* wurtzite AlN with Ca on 16.7% of the cation sites and Hf on 16.7% of the cation sites, (0001) film at +1% biaxial strain, one quasi-random Al32Ca8Hf8N48 cell, single domain: r²SCAN+rVV10 (remark: not checked against measurements) elastic stiffness constant C11 266 GPa, elastic stiffness constant C12 126 GPa, elastic stiffness constant C13 113 GPa, elastic stiffness constant C33 206 GPa, elastic stiffness constant C44 89 GPa
* wurtzite ZnO alloyed with Na and Ga at 8.33% and 8.33% of the cation sites, respectively, unstressed single-domain crystal, disorder represented by a single Zn₄₀Na₄Ga₄O₄₈ quasirandom cell: r²SCAN+rVV10 (remark: not checked against measurements) elastic stiffness constant C11 194 GPa, elastic stiffness constant C12 121 GPa, elastic stiffness constant C13 105 GPa, elastic stiffness constant C33 187 GPa, elastic stiffness constant C44 35 GPa
* O-deficient orthorhombic Pca2_1 Hf₀.₅Zr₀.₅O₂ with uncompensated vacancies on 6.25% of the O sites, cell and ions relaxed to zero stress, single Hf₁₆Zr₁₆O₆₀ SQS cell, single-domain state, 1 along the long axis, 3 along P measured from the fluorite phase: r²SCAN+rVV10 (remark: not checked against measurements) elastic stiffness constant C11 376 GPa, elastic stiffness constant C22 370 GPa, elastic stiffness constant C33 309 GPa, elastic stiffness constant C23 114 GPa, elastic stiffness constant C13 110 GPa, elastic stiffness constant C12 155 GPa
* wurtzite-type ZnO, single-domain (0001) epitaxial film, +1% in-plane biaxial strain: r²SCAN+rVV10 (remark: not checked against measurements) elastic stiffness constant C11 209 GPa, elastic stiffness constant C12 129 GPa, elastic stiffness constant C13 114 GPa, elastic stiffness constant C33 202 GPa, elastic stiffness constant C44 39 GPa
* polar orthorhombic Hf₀.₅Zr₀.₅O₂ (space group 29) with a cation-site Ce fraction of 6.25%, (111) film with ε_xx = ε_yy = +1% in the film plane, one quasirandom Hf₁₅Zr₁₅Ce₂O₆₄ supercell, monodomain, index 1 for the long axis, index 3 for the polarization direction relative to fluorite: r²SCAN+rVV10 (remark: not checked against measurements) elastic stiffness constant C11 347 GPa, elastic stiffness constant C22 386 GPa, elastic stiffness constant C33 377 GPa, elastic stiffness constant C23 126 GPa, elastic stiffness constant C13 102 GPa, elastic stiffness constant C12 134 GPa
* wurtzite AlN alloyed with Be and Sn at 8.33% and 8.33% of the cation sites, respectively, unstressed single-domain crystal, disorder represented by a single Al₄₀Be₄Sn₄N₄₈ quasirandom cell: GGA-PBEsol (remark: not checked against measurements) elastic stiffness constant C11 356 GPa, elastic stiffness constant C12 129 GPa, elastic stiffness constant C13 106 GPa, elastic stiffness constant C33 328 GPa, elastic stiffness constant C44 103 GPa
* wurtzite GaN with Be on 4.17% of the cation sites and O on 4.17% of the anion sites, stress-free, one quasi-random Ga46Be2N46O2 cell, single domain: HSE (remark: not checked against measurements) elastic stiffness constant C11 347 GPa, elastic stiffness constant C12 123 GPa, elastic stiffness constant C13 93 GPa, elastic stiffness constant C33 396 GPa, elastic stiffness constant C44 98 GPa
* wurtzite GaN with Hf on 6.25% of the cation sites and compensating vacancies on 2.08% of the cation sites, stress-free, one quasi-random Ga44Hf3N48 cell, single domain: LDA (remark: not checked against measurements) elastic stiffness constant C11 331 GPa, elastic stiffness constant C12 136 GPa, elastic stiffness constant C13 103 GPa, elastic stiffness constant C33 354 GPa, elastic stiffness constant C44 86 GPa
* wurtzite GaN with Sc on 8.33% of the cation sites, (0001) film at -3% biaxial strain, one quasi-random Ga44Sc4N48 cell, single domain: GGA-PBEsol (remark: not checked against measurements) elastic stiffness constant C11 361 GPa, elastic stiffness constant C12 168 GPa, elastic stiffness constant C13 117 GPa, elastic stiffness constant C33 402 GPa, elastic stiffness constant C44 76 GPa
* wurtzite AlN alloyed with Li and P at 16.7% and 16.7% of the cation sites, respectively, unstressed single-domain crystal, disorder represented by a single Al₃₂Li₈P₈N₄₈ quasirandom cell: HSE (remark: not checked against measurements) elastic stiffness constant C11 302 GPa, elastic stiffness constant C12 97 GPa, elastic stiffness constant C13 89 GPa, elastic stiffness constant C33 255 GPa, elastic stiffness constant C44 97 GPa
* polar orthorhombic (Pca21) Hf0.5Zr0.5O2, (101) film at +1% biaxial strain, one quasi-random Hf16Zr16O64 cell, single domain, axis 1 the long one and 3 along the polarization as counted from fluorite: r²SCAN (remark: not checked against measurements) elastic stiffness constant C11 343 GPa, elastic stiffness constant C22 402 GPa, elastic stiffness constant C33 391 GPa, elastic stiffness constant C23 125 GPa, elastic stiffness constant C13 96 GPa, elastic stiffness constant C12 123 GPa
* polar orthorhombic (space group No. 29) HfO₂ co-substituted with Y (12.5% of cation sites) and Ce (6.25% of cation sites) plus compensating O-site vacancies (3.12% of O sites), cell and ions relaxed to zero stress, single Hf₂₆Y₄Ce₂O₆₂ SQS cell, single-domain state, 1 along the long axis, 3 along P measured from the fluorite phase: HSE (remark: not checked against measurements; the polar phase is strongly distorted) elastic stiffness constant C11 341 GPa, elastic stiffness constant C22 411 GPa, elastic stiffness constant C33 401 GPa, elastic stiffness constant C23 132 GPa, elastic stiffness constant C13 104 GPa, elastic stiffness constant C12 124 GPa